| crystal | space group | case | method | remark | calculated bandgap energy [eV] | experiment |
|---|---|---|---|---|---|---|
| AgMgAsS4 | I-4 | - | PBEsol | - | 1.5 | - |
| In3AlAs3Sb | Pmm2 | P = 2 GPa | HSE06 | - | 0.6 | - |
| Re5Ga | Cmmm | +1.5% biaxial strain in the (100) plane | PBEsol | - | 0.0 | - |
| TiMo5IrAg | Pmm2 | - | HSE03 | - | 0.0 | - |
| indium monobismuthide | P6_3mc | - | r2SCAN+D3(BJ) | - | 0.0 | - |
| VRhGe | F-43m | - | HSE06 | - | 1.4 | - |
| Sr2TiRuO6 | I4/m | P = 5 GPa | PBEsol | - | 0.0 | - |
| TiRuAs | P-62m | - | HSE06 | - | 0.0 | - |
| MnHfF6 | R-3 | - | PBEsol | - | 2.6 | - |
| chromium diboride | R-3m | constrained to the MoB2 lattice | rSCAN | - | 0.0 | unstrained CrB2 (P6/mmm): band gap 0 eV (a metal, no gap) |
| Y3Sc2GaN6 | C2/m | - | PBEsol | - | 0.4 | - |
| MgTa2C | R-3m | - | HSE06 | - | 0.0 | - |
| In3AlS6 | Cm | +3.6% [100]/[010] shear strain | HSE06+D3(BJ) | doubtful: the cells may differ in a second way, such as a distortion that only some of them made, so their differences needn't come from the stated change | 1.6 | - |
| rock-salt gallium mononitride | - | -2% strain applied along the [001] axis | sX-LDA | - | 1.5 | unstrained GaN (hexagonal, P63mc): band gap 3.44 eV (298 K) |
| ScBiO3 | Cc | (100) plane strained biaxially by -1.5% | HSE06 | - | 3.7 | - |
| Sr3CaAg8 | Cm | - | HSE06 | - | 0.0 | - |